DFT results

r2SCAN+U gives PdNi₆O₈ (space group Fm3̄m) a mean Bader charge (Ni) of 1.31 e, a mean Bader charge (Pd) of 1.42 e and a mean Bader charge (O) of -1.16 e.
r²SCAN gives In₃CuY₈ (space group P6₃mc) a mean Bader charge (Y) of 1.26 e, a mean Bader charge (Cu) of -2.71 e and a mean Bader charge (In) of -2.46 e.
r²SCAN gives Pd2CuAg5 (space group Pbam) a mean Bader charge (Pd) of -0.25 e, a mean Bader charge (Cu) of 0.20 e and a mean Bader charge (Ag) of 0.06 e.
r2SCAN+U predicts that Ni₃Mn₂CrP₆O₂₄ (space group P1) has a mean Bader charge (Ni) of 1.54 e, a mean Bader charge (Mn) of 1.92 e, a mean Bader charge (Cr) of 2.16 e, a mean Bader charge (P) of 3.89 e and a mean Bader charge (O) of -1.42 e.
r²SCAN predicts that Ni₂SrP₃ (space group P2₁/c) has a mean Bader charge (Sr) of 1.49 e, a mean Bader charge (Ni) of 0.01 e and a mean Bader charge (P) of -0.51 e.
r2SCAN+rVV10 gives USrCs₂Se₄ (space group P2/m) a mean Bader charge (Cs) of 0.77 e, a mean Bader charge (Sr) of 1.50 e, a mean Bader charge (U) of 2.01 e and a mean Bader charge (Se) of -1.26 e.
r²SCAN predicts that IrFeSrP₂ (space group I4̄m2) has a mean Bader charge (Sr) of 1.44 e, a mean Bader charge (Fe) of 0.53 e, a mean Bader charge (Ir) of -0.64 e and a mean Bader charge (P) of -0.67 e.
r2SCAN+rVV10 gives RbCs₂O (space group C2/m) a mean Bader charge (Cs) of 0.57 e, a mean Bader charge (Rb) of 0.33 e and a mean Bader charge (O) of -1.46 e.